Crystal	Case	Method	Remark	Result
Nb-doped ZnO (P63mc, 2.08% of Zn sites substituted, 8.8×10²⁰ cm⁻³)	periodic array of neutral dopants, at the undoped r2SCAN lattice, site symmetry m, no spin-orbit coupling	DFT-r2SCAN	the same calculation in HSE06 missed its lab check; another form is close in energy, and other methods may prefer it; the Fermi level is uncertain	height of the Fermi level above the valence band top 2.650 eV; energy upshift ΔE of the fundamental absorption edge 1.593 eV
3C-SiC (F-43m) with Bi on 1.56% of the Si sites (7.6×10²⁰ cm⁻³)	periodic array of neutral dopants, at the undoped r2SCAN lattice, no spin-orbit coupling	DFT-r2SCAN	the same calculation in HSE06 missed its lab check	height of the Fermi level above the valence band top 2.142 eV; electron optical mass 0.348 m0; unscreened free-carrier plasma energy 1.73 eV
SiGe (F-43m) with P on 1.56% of the Si sites (3.7×10²⁰ cm⁻³)	ordered alloy, periodic array of neutral dopants, at the undoped r2SCAN lattice, no spin-orbit coupling	HSE06 on r²SCAN geometries	this method missed its lab check	height of the Fermi level above the valence band top 1.216 eV; electron optical mass 0.335 m0; unscreened free-carrier plasma energy 1.23 eV
InP (F-43m) with Sn on 3.12% of the In sites (6.1×10²⁰ cm⁻³)	periodic array of neutral dopants, at the undoped r2SCAN+rVV10 lattice, no spin-orbit coupling	DFT-r2SCAN	the same calculation in HSE06 missed its lab check; the Fermi level is uncertain; the sampled k-points may miss some valleys	height of the Fermi level above the valence band top 1.947 eV; energy upshift ΔE of the fundamental absorption edge 0.946 eV
Si-doped InAs (F-43m, 6.6×10²⁰ cm⁻³, 3.7% of In sites substituted)	neutral dopants in a periodic supercell, lattice constants fixed at the undoped r2SCAN+rVV10 values, without SOC	TASK on r²SCAN geometries	the same calculation in HSE06 missed its lab check; the Fermi level is uncertain; the sampled k-points may miss some valleys	height of the Fermi level above the valence band top 1.832 eV; energy upshift ΔE of the fundamental absorption edge 1.296 eV
F-43m 3C-SiC with N impurities filling 6.25% of the C sites (N_N = 3.0×10²¹ cm⁻³)	neutral dopants arranged periodically, fixed undoped r2SCAN cell, without spin-orbit interaction	TASK on r²SCAN geometries	the same calculation in HSE06 missed its lab check; the Fermi level is uncertain	height of the Fermi level above the valence band top 3.001 eV
In$_2$O$_3$ (Ia-3) doped on In sites at an atomic ratio Mo/(Mo + In) = 6.25% (1.9×10²¹ cm⁻³)	ordered neutral dopants, site CN = 6 (O neighbors), undoped-host lattice (r2SCAN), site sym. -3, w/o SOC	DFT-r2SCAN	the same calculation in HSE06 missed its lab check; another form is close in energy, and other methods may prefer it; dopant states pin the Fermi level, so the carrier count is an estimate	height of the Fermi level above the valence band top 2.375 eV; energy upshift ΔE of the fundamental absorption edge 0.715 eV
W-doped β-Ga$_2$O$_3$ (C2/m, 4.17% of Ga sites substituted, 1.6×10²¹ cm⁻³)	periodic supercell, dopant charge state q = 0, site next to 6 O, undoped r2SCAN cell parameters, site point group m, SOC not included	LAK on r²SCAN geometries	the same calculation in HSE06 missed its lab check; dopant states pin the Fermi level, so the carrier count is an estimate	height of the Fermi level above the valence band top 3.621 eV; energy upshift ΔE of the fundamental absorption edge 0.374 eV
SnO$_2$ (P42/mnm) with a substitutional chlorine concentration of 1.7×10²¹ cm⁻³ (3.12% of the oxygen positions)	neutral dopants in a periodic supercell, undoped r2SCAN lattice parameters, C$_{2v}$ site symmetry, without SOC	HSE06 on r²SCAN geometries	this method missed its lab check; another form is close in energy, and other methods may prefer it	height of the Fermi level above the valence band top 4.303 eV; energy upshift ΔE of the fundamental absorption edge 1.712 eV; electron optical mass 0.431 m0; unscreened free-carrier plasma energy 2.35 eV
1.0×10²¹ cm⁻³ As-doped SiC (polytype 4H, P63mc, C-site dopant fraction 2.08%)	periodic supercell, dopant charge state q = 0, h site next to 4 Si, undoped r2SCAN cell parameters, site point group 3m, SOC not included	HSE06 on r²SCAN geometries	this method missed its lab check; another form is close in energy, and other methods may prefer it; the Fermi level is uncertain	height of the Fermi level above the valence band top 3.304 eV
ZnO (P63mc) with Lu on 6.25% of the Zn sites (2.6×10²¹ cm⁻³)	periodic array of neutral dopants, at the undoped r2SCAN lattice, no spin-orbit coupling	DFT-r2SCAN	the same calculation in HSE06 missed its lab check	height of the Fermi level above the valence band top 2.957 eV; energy upshift ΔE of the fundamental absorption edge 1.954 eV; electron optical mass 0.583 m0; unscreened free-carrier plasma energy 2.50 eV
β-Ga$_2$O$_3$ (space group C2/m) doped with 9.5×10²⁰ cm⁻³ Si substituting for 2.5% of the Ga	neutral impurity under periodic boundary conditions, site surrounded by 4 O, cell held at the undoped r2SCAN lattice, without spin-orbit coupling	DFT-r2SCAN	the same calculation in HSE06 missed its lab check	height of the Fermi level above the valence band top 3.987 eV; energy upshift ΔE of the fundamental absorption edge 1.029 eV; electron optical mass 0.428 m0; unscreened free-carrier plasma energy 1.75 eV
Se-doped InAs (F-43m, 6.25% of As sites substituted, 1.1×10²¹ cm⁻³)	neutral dopants in a periodic supercell, lattice constants fixed at the undoped r2SCAN+rVV10 values, without SOC	HSE06 on r²SCAN geometries	this method missed its lab check; the sampled k-points may miss some valleys	height of the Fermi level above the valence band top 1.836 eV; energy upshift ΔE of the fundamental absorption edge 1.572 eV; electron optical mass 0.248 m0; unscreened free-carrier plasma energy 2.49 eV
Si$_3$Ge:As (P-4m2, 12.5% of Ge sites, [As] = 1.5×10²¹ cm⁻³)	chemically ordered alloy, periodic neutral impurities, r2SCAN lattice of the undoped host, spin-orbit coupling neglected	TASK on r²SCAN geometries	the same calculation in HSE06 missed its lab check; the sampled k-points may miss some valleys	height of the Fermi level above the valence band top 1.301 eV; electron optical mass 0.452 m0; unscreened free-carrier plasma energy 2.14 eV
F-43m 3C-SiC with As impurities filling 6.25% of the C sites (N_As = 3.0×10²¹ cm⁻³)	neutral dopants arranged periodically, fixed undoped r2SCAN cell, without spin-orbit interaction	LAK on r²SCAN geometries	the same calculation in HSE06 missed its lab check; the Fermi level is uncertain	height of the Fermi level above the valence band top 2.436 eV
GaAs (F-43m) with Sn on 6.25% of the Ga sites (1.4×10²¹ cm⁻³)	periodic array of neutral dopants, at the undoped r2SCAN lattice, no spin-orbit coupling	HSE06 on r²SCAN geometries	this method missed its lab check; the Fermi level is uncertain; the sampled k-points may miss some valleys	height of the Fermi level above the valence band top 2.031 eV; energy upshift ΔE of the fundamental absorption edge 0.787 eV